Simulation summary

| compound | space group | system | functional | result |
|---|---|---|---|---|
| Ca2Sb | I4/mmm | fixed La2Sb cell | r2SCAN | C44 23.65 GPa; Poisson's ratio (Hill) 0.141; isotropic aggregate V_P 4.152 km s⁻¹; S-wave velocity of the polycrystalline material 2.683 km s⁻¹; Θ_D (elastic) 273.3 K |
| CaMoS2Cl | I-4m2 | +3% uniaxial strain along [100], other dimensions held | LDA | density of states N(E) averaged over approximately E_F ± 0.2 eV 0.615 states/eV per atom; σ_uniaxial (tensile > 0) 2.655 GPa |
| Na2PdC2 | P-3m1 | -1.2% biaxial strain in the (0001) plane | PBEsol | electron effective mass 0.21 m0 |
| GaBNP | P-6m2 | -1.2% equibiaxial strain in (0001) | PBE+D3(BJ) | theoretical minimum direct band gap 0.455 eV |
| ScAg2Mg | Fm-3m | - | PBE | D_calc 6.119 g/cm3; average nearest-neighbor distance 2.929 angstrom; length of lattice vector a 6.763 angstrom; average distance from the Mg site to its 8 nearest neighbors 2.929 angstrom |
| Sn4ZnTe5 | I4/mmm | - | PBEsol | volume 29.5 Å³/atom |
| Ti4Mo2CN | P-3m1 | - | PBE | length of lattice vector a 2.937 angstrom; c 14.32 angstrom; D_calc 6.356 g/cm3; average nearest-neighbor distance 2.289 angstrom; minimum first-shell distance around N 2.080 angstrom; longest N–X distance (X = first-shell neighbor) 2.080 angstrom |
| cubic indium arsenide | F-43m | -1.5% equibiaxial strain in (001) | GFN1-xTB (tight binding) | strain-induced change in total energy 1.718 meV/atom; average in-plane stress (σ_xx + σ_yy)/2 (tensile > 0) -0.675 GPa |